First-principles data

| compound | symmetry | case | method | result | measured |
|---|---|---|---|---|---|
| CoNi3Al4Si4 | Cm | 2 + 2 superlattice | MACE-MPA-0 (machine-learned potential) | Hill shear modulus 39.87 GPa; isotropic Young's modulus in the Voigt–Reuss–Hill (VRH) scheme 109.1 GPa; maximum zone-centre vibrational frequency of the computational cell 342.1 cm^-1; VRH Poisson's ratio 0.368; longitudinal sound velocity v<sub>l</sub> (polycrystalline) 6.512 km s⁻¹; S-wave velocity of the polycrystalline material 2.978 km s⁻¹ | - |
| TaNbCN | P3m1 | - | MACE-MPA-0 (machine-learned potential) | Hill shear modulus 107.3 GPa; isotropic Young's modulus in the Voigt–Reuss–Hill (VRH) scheme 286.3 GPa; elastic constant C<sub>11</sub> 481.3 GPa; elastic constant C<sub>12</sub> 205.9 GPa; elastic constant C<sub>13</sub> 162.2 GPa; elastic constant C<sub>33</sub> 572.0 GPa | - |
| NaBaLi<sub>4</sub>Si<sub>2</sub> | Pmm2, no. 25 | 1:1 superlattice | PET-MAD-S 1.6 (machine-learned potential) | Hill shear modulus 18.48 GPa; isotropic Young's modulus in the Voigt–Reuss–Hill (VRH) scheme 45.14 GPa; maximum zone-centre vibrational frequency of the computational cell 407.7 cm^-1; VRH Poisson's ratio 0.221; longitudinal sound velocity v<sub>l</sub> (polycrystalline) 4.781 km s⁻¹; S-wave velocity of the polycrystalline material 2.860 km s⁻¹ | - |
| B2 KCl | Pm-3m, no. 221 | - | LDA | Hill shear modulus 16.06 GPa; isotropic Young's modulus in the Voigt–Reuss–Hill (VRH) scheme 40.74 GPa; elastic constant C<sub>11</sub> 63.20 GPa; elastic constant C<sub>12</sub> 12.29 GPa; elastic constant C<sub>44</sub> 11.70 GPa; VRH Poisson's ratio 0.268 | KCl (NaCl structure, Fm-3m): shear modulus 9.51 GPa (polycrystal, 298 K, Voigt-Reuss-Hill average of single-crystal constants, from single-crystal elastic constants), Young's modulus 24.25 GPa (polycrystal, 298 K, Voigt-Reuss-Hill average of single-crystal constants, from single-crystal elastic constants); KCl (sylvite, Fm-3m): Poisson's ratio 0.27 |
| Al<sub>2</sub>SbAs | Pmm2, no. 25 | 3:3 superlattice | PET-MAD-S 1.6 (machine-learned potential) | Hill shear modulus 33.44 GPa; isotropic Young's modulus in the Voigt–Reuss–Hill (VRH) scheme 84.12 GPa; VRH Poisson's ratio 0.258; Vickers hardness H<sub>V</sub> from an empirical formula 5.049 GPa; longitudinal sound velocity v<sub>l</sub> (polycrystalline) 5.069 km s⁻¹; S-wave velocity of the polycrystalline material 2.895 km s⁻¹ | - |
| ZnMgCd<sub>4</sub>N<sub>4</sub> | P4/nmm, no. 129 | 2:2 superlattice | SevenNet-l3i5 (machine-learned potential) | Hill shear modulus 24.93 GPa; isotropic Young's modulus in the Voigt–Reuss–Hill (VRH) scheme 68.06 GPa | - |
| Zn<sub>2</sub>MgCdSe<sub>2</sub>S<sub>2</sub> | P-42m, no. 111 | 2:2 superlattice | PET-MAD-S 1.6 (machine-learned potential) | Hill shear modulus 23.91 GPa; isotropic Young's modulus in the Voigt–Reuss–Hill (VRH) scheme 63.35 GPa; elastic constant C<sub>11</sub> 78.40 GPa; elastic constant C<sub>12</sub> 49.76 GPa; elastic constant C<sub>13</sub> 50.89 GPa; elastic constant C<sub>33</sub> 82.54 GPa | - |
| GeSi<sub>2</sub> | I4<sub>1</sub>/amd, no. 141 | - | GFN1-xTB (tight binding) | Hill shear modulus 41.06 GPa; isotropic Young's modulus in the Voigt–Reuss–Hill (VRH) scheme 104.8 GPa; elastic constant C<sub>11</sub> 139.8 GPa; elastic constant C<sub>12</sub> 37.73 GPa; elastic constant C<sub>13</sub> 58.42 GPa; elastic constant C<sub>33</sub> 115.7 GPa | - |
| ZrTaGe2Si2 | C2 | superlattice with a 1 + 1 repeat | PET-MAD-S 1.6 (machine-learned potential) | Hill shear modulus 96.34 GPa; isotropic Young's modulus in the Voigt–Reuss–Hill (VRH) scheme 233.6 GPa; maximum zone-centre vibrational frequency of the computational cell 370.3 cm^-1; VRH Poisson's ratio 0.212; longitudinal sound velocity v<sub>l</sub> (polycrystalline) 5.701 km s⁻¹; S-wave velocity of the polycrystalline material 3.445 km s⁻¹ | - |
| ZrSSe | P3m1, no. 156 | - | PBE+D3(BJ) | Hill shear modulus 26.86 GPa; isotropic Young's modulus in the Voigt–Reuss–Hill (VRH) scheme 65.21 GPa; elastic constant C<sub>11</sub> 124.0 GPa; elastic constant C<sub>12</sub> 25.23 GPa; elastic constant C<sub>13</sub> 9.38 GPa; elastic constant C<sub>33</sub> 47.26 GPa | - |
| Hg2Zn2TeSSe2 | R3m | superlattice with a 1 + 1 repeat | Stillinger-Weber (force field) | Hill shear modulus 24.30 GPa; isotropic Young's modulus in the Voigt–Reuss–Hill (VRH) scheme 65.07 GPa; elastic constant C<sub>11</sub> 103.3 GPa; elastic constant C<sub>12</sub> 51.61 GPa; elastic constant C<sub>13</sub> 48.06 GPa; elastic constant C<sub>33</sub> 103.5 GPa | - |
| Bi<sub>2</sub>AuAgBa<sub>2</sub> | P-3m1, no. 164 | 2:2 superlattice | RPBE | Hill shear modulus 20.44 GPa; isotropic Young's modulus in the Voigt–Reuss–Hill (VRH) scheme 51.16 GPa; VRH Poisson's ratio 0.251; longitudinal sound velocity v<sub>l</sub> (polycrystalline) 2.808 km s⁻¹; S-wave velocity of the polycrystalline material 1.618 km s⁻¹; Debye temperature (elastic) 163.0 K | - |
| TaCuO<sub>3</sub> | R-3c, no. 167 | - | GGA-PBEsol | Hill shear modulus 55.25 GPa; isotropic Young's modulus in the Voigt–Reuss–Hill (VRH) scheme 153.8 GPa; elastic constant C<sub>11</sub> 364.4 GPa; elastic constant C<sub>12</sub> 204.0 GPa; elastic constant C<sub>13</sub> 181.7 GPa; elastic constant C<sub>33</sub> 291.5 GPa | - |
| CoRhCrMn | P4/nmm, no. 129 | 1:1 superlattice | PET-OMat-S (machine-learned potential) | Hill shear modulus 72.69 GPa; isotropic Young's modulus in the Voigt–Reuss–Hill (VRH) scheme 193.3 GPa | - |
| Ni<sub>2</sub>PdFe | P4/mmm, no. 123 | - | EAM (force field) | Hill shear modulus 52.28 GPa; isotropic Young's modulus in the Voigt–Reuss–Hill (VRH) scheme 140.1 GPa; elastic constant C<sub>11</sub> 182.2 GPa; elastic constant C<sub>12</sub> 132.2 GPa; elastic constant C<sub>13</sub> 127.1 GPa; elastic constant C<sub>33</sub> 178.8 GPa | - |
| InNi<sub>2</sub>Ag | P4/mmm, no. 123 | - | MACE-MPA-0 (machine-learned potential) | Hill shear modulus 42.69 GPa; isotropic Young's modulus in the Voigt–Reuss–Hill (VRH) scheme 114.5 GPa; elastic constant C<sub>11</sub> 181.8 GPa; elastic constant C<sub>12</sub> 68.06 GPa; elastic constant C<sub>13</sub> 112.5 GPa; elastic constant C<sub>33</sub> 130.8 GPa | - |